Calculated properties

Compound	Symmetry	System	Theory	Remark	Result
diamond-cubic germanium	-	defect pair of an interstitial H atom and an interstitial F atom, at the measured lattice, charge 0, atom: Ge with 4 Ge at 2.43 to 2.45 Å, 4.9 Å from the defect	r²SCAN ΔSCF	such values missed their lab check; one k-point can split like atoms by about 0.3 eV	binding-energy shift of the Ge 2p photoemission peak from its position in the defect-free material -0.12 eV; initial-state contribution to the Ge 2p core-level shift relative to the perfect crystal -0.11 eV; final-state term of the Ge 2p CLS (referenced to the defect-free bulk) -0.01 eV
Ir(111), with a quarter layer of O in fcc hollows (2×2)	-	surface Ir atom (bonded to 9 Ir, and to F of the adsorbate; 1.3 Å below the adsorbate-free surface's top heavy atom) beside reacted HF (split into F (on Ir) and H (on O)), coverage 0.98 per nm²	r²SCAN on r²SCAN+rVV10 geometries	other products may be lower	Bader effective charge of iridium in the ground state 0.27 e; Bader charge of Ir with the core hole (hole charge included) 0.09 e
isolated Cu⁰–Br⁰ atom pair	-	lowest-energy spin-unrestricted solution found	scalar-relativistic r²SCAN	-	net number of unpaired electrons at 0.25 Å 2; net number of unpaired electrons at 0.3 Å 0.00; net number of unpaired electrons at 0.35 Å 0.00; net number of unpaired electrons at 0.4 Å 0.00; net number of unpaired electrons at 0.45 Å 4; net number of unpaired electrons at 0.5 Å 2
Rh5 Si3	Pbam	r2SCAN-relaxed structure, c < a < b	PBEsol	-	vF (Fermi-surface average) 2.83 ×10⁵ m/s
face-centered cubic aluminium	-	migration of the In_Al–Vac_Al pair, path: the lowest for long-range travel	RPBE	the same calculation in PBEsol missed its lab check	migration volume (positive if pressure raises the barrier) 3.9 Å³; biaxial strain sensitivity of the activation energy for migration, (111) plane, tension positive, signed minimum over orientations -27 meV/%; strain derivative of the migration barrier for biaxial strain in the (111) plane (tensile positive), maximum over orientations -13 meV/%; lower limit over orientations of the slope of hopping barrier versus tensile strain, uniaxial loading along [100] -42 meV/%; max. dE_m/dε over orientations (uniaxial stress ∥ [100], tensile ε > 0) 21 meV/%
amorphous In-Ga-Zn oxide (In:Ga:Zn = 4:2:3)	-	O atom (bonded to 3 In and 1 Zn; 3.45 Å from the defect) at interstitial H (charge -1; as a hydroxyl; nearest metals In at 2.6 Å, In at 2.8 Å, Zn at 2.8 Å, In at 2.9 Å and Zn at 3.0 Å)	HSE06 on r²SCAN geometries	such values missed their lab check; a learned potential made the glass; it may ionize in a larger cell; metals trap two of the electrons, and in HSE06 such forms are almost never as stable as charge +1	¹⁷O NMR quadrupolar coupling parameter C_Q -1.88 MHz
gas-phase dissociative ionization e⁻ + c-C4H2F6 → C4HF6⁺ (SMILES FC1(F)[CH]C(F)(F)C1(F)F) (rearranged) + H + 2 e⁻	-	parent molecule: 1,1,2,2,3,3-hexafluorocyclobutane	B2GP-PLYP-D3(BJ)//ωB97X-D3(BJ)	this method's mean absolute error is over its lab check's limit	thermodynamic threshold energy at 0 K 12.74 eV
clean tungsten (110) surface	-	H2O adsorbed on a full inhibitor layer of (dimethylamino)trimethylsilane (bound by SiMe3(NMe2) → SiC5H14N* + ½ H2; 2.0 per nm²), 1.48 nm² surface unit cell, gas-phase pressure of 10 Pa	transition-state theory on rev-vdW-DF2//r²SCAN+rVV10	r2SCAN+rVV10 missed its lab check on layers' densities and losses	log₁₀ of the equilibrium fractional surface coverage of the undissociated molecule at 250 °C, reactions excluded -9.6
gas-phase dissociative ionization e⁻ + BCl(OEt) → B(OEt) + Cl⁺ + 2 e⁻	-	-	ωB97M-V//ωB97X-D3(BJ)	not checked against measurements	thermodynamic threshold energy at 0 K 16.03 eV
wurtzite ZnO	P63mc	Sn on Zn's site next to interstitial H, charge +1, Cs symmetry	PBEsol at r²SCAN's lattice	-	H–O bond length at the defect 0.993 angstrom; H...O separation between the hydrogen of the defect and the closest acceptor it points towards 2.071 angstrom
Si–N bond rupture upon HF attack on the silicon nitride model compound Si(NHSiH3)2F-NHSiH3 in aqueous media	-	microsolvated by 3 extra waters, 1 mol/L etchant, associative route	ωB97M-V/C-PCM//B3LYP-D4	this method missed its lab check; in ωB97M-V/SMD it lies below a neighboring minimum, so is no barrier from that side	relative Gibbs energy of TS2 (hydrogen transfer, 25 °C, separated reactants as zero) 38.3 kJ/mol
splitting of the silicon–nitrogen bond of SiF2-NH in the SiF2NH(SiH2NH)2 ring, a molecular model of silicon nitride, through H3O⁺-mediated acid hydrolysis in water	-	microsolvated by 3 extra waters, 1 mol/L etchant, associative route	r²SCAN-D4/SMD//B3LYP-D4	this method missed its lab check	free energy of the adduct INT4 relative to the isolated reactants at 25 °C 23.0 kJ/mol; ΔG for forming the fifth intermediate, an adduct, from the separate reactants at 25 °C 13.3 kJ/mol; Gibbs energy of the fifth transition state relative to the separated reactants (Si-O forms, 25 °C) 28.2 kJ/mol; Gibbs free energy change ΔG from the free reactants to the 6th intermediate (adduct) at 25 °C -26.2 kJ/mol; Gibbs free energy change ΔG from the free reactants to the 7th intermediate (adduct) at 25 °C -4.6 kJ/mol; Gibbs energy of the seventh transition state relative to the separated reactants (Si-N breaks, 25 °C) 13.7 kJ/mol
an adlayer of SiF on Rh(211)	-	1.07 nm² cell	rev-vdW-DF2	the surface itself rearranges; at best metastable in rev-vdW-DF2; a forced packing, past saturation	Ē_f per adsorbate (θ = 13.1 nm⁻², zero of energy: HF(g), SiH4(g), H2(g)) -2.63 eV
gas-phase reaction HfCpCl3 + Si(NH2)(OSiH3)3 → Hf(NH2)Cl3 + Si(OSiH3)3(cyclo[CHCHCHCHCH])	-	second reactant: a molecular model of an amino group on oxide; surface modeled: silicon oxynitride	ωB97M-V//ωB97X-D3(BJ)	not checked against measurements; the saddle lies below the separated products; another of the model's groups binds in the highest saddle, which may lie too low	singlet TS enthalpy relative to isolated reactants (T = 298 K) 96.8 kJ/mol
OH-terminated amorphous HfO2 (6.7 OH nm⁻²)	-	O atom (bonded to H and C; donating an H bond to O) of intact adsorbed acetylacetone (enol), at a coverage of 0.84/nm²	r²SCAN ΔSCF on r²SCAN+rVV10 geometries	not checked against measurements; one small patch, and a learned potential made the glass	core-level O 1s binding-energy shift (relative to O bonded to H and C in gaseous Hacac) -0.11 eV; initial-state part of the O 1s shift (relative to O bonded to H and C in gaseous Hacac) 1.03 eV; final-state (screening) part of the O 1s shift (relative to O bonded to H and C in gaseous Hacac) -1.14 eV
amorphous In-Ga-Zn-O (In:Ga:Zn = 2:1:2)	-	Zn atom (neighbours O at 2.03, 2.05, 2.06 and 2.09 Å; nearest metal In at 2.97 Å; 2.15 Å from the defect) at an O vacancy (charge +1; the missing O was bonded to 2 Ga and 1 Zn; nearest metals Ga at 1.6 Å, Zn at 2.2 Å, Ga at 2.7 Å, Zn at 2.9 Å and Ga at 3.4 Å)	HSE06 on r²SCAN geometries	a learned potential made the glass; this form is never the stable one in HSE06	s-orbital spin population in the atom's PAW sphere 0.011 electrons; p-projected spin density integrated over the atomic PAW sphere 0.014 electrons; d-projected spin population within the atomic PAW sphere 0.011 electrons
hydroxyl-covered α-Al2O3(0001) surface bearing 15.3 bridging OH groups nm⁻²	-	reaction O-H* + (O)2HfCl2* → (O)3HfCl* + HCl (later ligand exchange; following O-H* + HfCl4 → O-HfCl3* + HCl and then O-H* + O-HfCl3* → (O)2HfCl2* + HCl; the grafted Hf is bonded to two O and two OH of the surface), lateral cell area of 1.37 nm²	ωB97M-V//r²SCAN+rVV10	r2SCAN+rVV10 missed its lab check on barriers; no saddle was found	activation energy 1.34 eV; overall activation energy, largest rise from any state to a later one, with desorption included 1.34 eV
tetragonal (P42/nmc) Hf0.75Zr0.25O2	-	stress-free, one quasi-random Hf24Zr8O64 cell	r²SCAN+rVV10	-	average Born effective charge of Hf 5.30 e; average Born effective charge of Zr 5.38 e; average Born effective charge of O -2.66 e
Cl_O in amorphous In-Ga-Zn-O (In:Ga:Zn = 3:1:1)	-	fourfold O site in the pristine host, with Zn at 2.07 Å and In at 2.12, 2.16 and 2.22 Å	HSE06	a learned potential made the glass; not checked against measurements; one site in one model	incorporation energy of ½Cl2 into the O vacancy (initial charge 0, final charge +1, Fermi energy at the CBM, negative if exothermic) -1.71 eV; incorporation energy of ½Cl2 into the O vacancy (initial charge +2, final charge +1, Fermi energy at the CBM, negative if exothermic) -1.77 eV
Ti-doped Mo(110) with 0.25 ML Ti substituted in the surface layer	-	-	RPBE	the added element's arrangement is assumed	workfunction 4.3 eV
Si vacancy near the interface of coherently strained Si0.5Ge0.5 on a Si(001) substrate	-	0.7 Å on the Si side of interface 1, site with 1 Ge and 3 Si bonded neighbours	HSE06	one site in one model; the defect moves or rebonds away from this site	net spin polarization N↑ − N↓ in charge state -2 0.00 Bohr magnetons; closest Si–Si distance across the vacancy at charge -2 2.41 angstrom
Pd grown pseudomorphically on Ag(110)	-	-	RPBE	the same calculation in r2SCAN+rVV10 missed its lab check on wetting	binding energy per atom of the first monolayer relative to free atoms (positive = bound) 2.85 eV; burial energy per atom of the first monolayer, below the substrate's top layer -0.31 eV
perovskite-structured CaSnO3	-	Pnma phase, no external stress, a ≤ b ≤ c in pseudocubic notation	PBEsol on r²SCAN+rVV10 geometries	not checked against measurements	avg. O Born effective charge (BEC, aa component) -2.19 e; average Z*bb(O) -2.23 e; ⟨Z*cc⟩ of O -2.23 e
gaseous SiH2(NHtBu)⁻	-	singlet, anion of: (tert-butylamido)dihydridosilicon	ωB97X-D3(BJ)	-	center-to-ligand d_min(Si–H) 1.542 angstrom; center-to-ligand d_max(Si–H) 1.556 angstrom; distance between the silicon and nitrogen atoms 1.821 angstrom; H–Si–H interatomic angle 93 deg; minimum H-Si-N angle 100 deg; maximum bond angle θ(H-Si-N) 102 deg